First-principles data

With r²SCAN+rVV10//rev-vdW-DF2, we obtain for N2H4* decomposition to NH2NH* and H* on the (211) face of rhodium carrying 1.7 acetylacetonate groups per square nanometer (1.78 nm² cell, acac: acetylacetonate) (remark: the same calculation in rev-vdW-DF2 missed its lab check on clean surfaces' barriers; the slab's lower magnetic state isn't used; the clean surface's cell may differ in width) a transition-state destabilization relative to the clean surface, both energies referenced to the gas (positive = less stable) of 0.05 eV.

Calculations on the reaction Ir(MeCp)(chd)* → Ir(cyclo[CH2CHCHCHCHCH])(MeCp)* + H* on Ir(211) precovered with 7.7 CO per nm² (1.82 nm² cell, chd: 1,3-cyclohexadiene) with rev-vdW-DF2 (remark: this method missed its lab check on clean surfaces' barriers; the clean surface's value is doubtful; it binds differently on the clean surface) yield a transition-state destabilization relative to the clean surface, both energies referenced to the gas (positive = less stable) of 2.23 eV.

With r²SCAN+rVV10//rev-vdW-DF2, we obtain for the reaction Ru(acac)2(CO)2* + O* → Ru(CH3C(O)CHC(CH2)O)(acac)(CO)2* + OH* on Ru(0001) precovered with 7.5 O per nm² (1.59 nm² cell, acac: acetylacetonate) (remark: the same calculation in rev-vdW-DF2 missed its lab check on clean surfaces' barriers; the clean surface's cell may differ in width) a transition-state destabilization relative to the clean surface, both energies referenced to the gas (positive = less stable) of 1.51 eV.

Calculations on Al(CH3)3* → Al(CH3)2* + CH3* on Cp-precovered (3.0 nm⁻²) Al/Sc-terminated Al3Sc(111) (2.03 nm² cell) with optB88-vdW//rev-vdW-DF2 (remark: the same calculation in rev-vdW-DF2 missed its lab check on clean surfaces' barriers; the surface itself rearranges; may include a further rebuilding of the surface; it binds differently on the clean surface; the clean surface's cell may differ in width) yield a transition-state destabilization relative to the clean surface, both energies referenced to the gas (positive = less stable) of 0.91 eV.

With optB88-vdW//rev-vdW-DF2, we obtain for the formation of CH2OH* and H* from CH3OH* on the Mo(321) slab with Cp preadsorbed at a surface density of 2.4 nm⁻² (1.67 nm² cell) (remark: the same calculation in rev-vdW-DF2 missed its lab check on clean surfaces' barriers; the layer has a lower arrangement that the search missed; the clean surface's cell may differ in width) a transition-state destabilization relative to the clean surface, both energies referenced to the gas (positive = less stable) of 0.51 eV.

With r²SCAN+rVV10//rev-vdW-DF2, we obtain for the reaction TiCpCl3* → TiCl3* + (Cp)* on Si-terminated C54-TiSi2(111) precovered with 8.8 Si per nm² (1.36 nm² cell) (remark: the same calculation in rev-vdW-DF2 missed its lab check on clean surfaces' barriers; it binds differently on the clean surface) a transition-state destabilization relative to the clean surface, both energies referenced to the gas (positive = less stable) of 0.50 eV.